| Compound | Symmetry | Case | Method | Remark | Result |
|---|---|---|---|---|---|
| tetragonal Cu2SiO4 | #122 | +0.8% biaxial strain in the (001) plane | DFT (r2SCAN) | doubtful: two programs disagree under PBEsol | lattice constant c 6.258 Å |
| VMoC2 | R3m | on the lattice of TiMoC2 | HSE12s | - | calculated band gap 0.00 eV |
| trigonal Ba2TeH2 | #164 | at 8 GPa | DFT (r2SCAN) | - | calculated band gap 1.61 eV |
| Na4PdPtH4 | Cmmm | - | DFT (r2SCAN) | - | volume 14.1 Å³ per atom |
| monoclinic K2LiF3 | #15 | - | hybrid DFT (HSE06) | - | calculated band gap 7.75 eV |
| Ga5P2As2Sb | I-4m2 | - | GFN1-xTB (tight binding) | without LO-TO splitting | top optical phonon 313 cm⁻¹ |
| Tl2SeSO5 | P1 | on the lattice of Cs2SeSO5 | hybrid DFT (HSE06) | - | calculated smallest direct gap 4.572 eV |
| orthorhombic ScGe2 (scandium digermanide) | #63 | -1% biaxial strain in the (001) plane | r2SCAN+D3(BJ) | - | volume 17.7 Å³ per atom |
| NbGaN2 | P3m1 | - | PET-MAD-S 1.6 (machine-learned potential) | - | shear modulus (Hill average) 83.66 GPa; Young's modulus (Hill average) 222.0 GPa; elastic constant C11 330.5 GPa; elastic constant C12 148.1 GPa; elastic constant C13 135.1 GPa; elastic constant C33 438.4 GPa |
| rhombohedral Al5N2As2Sb | #160 | - | DFT (r2SCAN) | without LO-TO splitting | top optical phonon 711 cm⁻¹ |
| orthorhombic Mn2PtB2 | #65 | - | MACE-MPA-0 (machine-learned potential) | doubtful: it relaxed to a cell whose proportions differ from the given one's by over 8% | volume 9.7 Å³ per atom |
| monoclinic ScIn2GaN4 | #12 | - | DFT (PBEsol) | - | energy of formation -0.45 eV per atom |
| tetragonal BeHg4Se5 | #82 | +1% biaxial strain in the (001) plane | DFT (r2SCAN) | - | volume 26.6 Å³ per atom |
| HfMoGa | I4mm | - | PET-OMat-S (machine-learned potential) | - | shear modulus (Hill average) 69.84 GPa; Young's modulus (Hill average) 182.0 GPa; elastic constant C11 225.7 GPa; elastic constant C12 140.8 GPa; elastic constant C13 103.5 GPa; elastic constant C33 238.4 GPa |
| Cd2Si2PSb3 | C2 | - | SG4 | - | energy of formation 0.07 eV per atom |
| tetragonal Cd2ZnSe2Te | #119 | - | DFT (r2SCAN) | - | volume 28.6 Å³ per atom |
| monoclinic LaZnAl | #12 | - | DFT (r2SCAN) | - | energy of formation -0.39 eV per atom |
| rhombohedral Na2CaPbBr6 | #146 | - | vdW-DF | - | calculated smallest direct gap 3.826 eV |
| cubic ScRhNiLi | #216 | - | PBEsol+DMFT | - | largest lasting moment of a d shell in the paramagnet 0.047 μB; largest instantaneous moment of a d shell 1.100 μB; mass enhancement of the quasiparticles 1.127 |
| cubic Zr3InC | #221 | - | DFT (PBEsol) | - | bulk modulus 144 GPa |
| trigonal RhPI2 | #156 | - | DFT (LDA) | - | volume 24.3 Å³ per atom |
| orthorhombic Ti3MoW2Ge2Si | #38 | - | DFT (r2SCAN) | - | volume 15.4 Å³ per atom |
| cubic RhNiZn2 | #225 | - | DFT (r2SCAN) | - | volume 12.5 Å³ per atom |
| orthorhombic CdHg2Te3 | #36 | - | PET-MAD-S 1.6+D3(BJ) (machine-learned potential) | - | volume 34.8 Å³ per atom |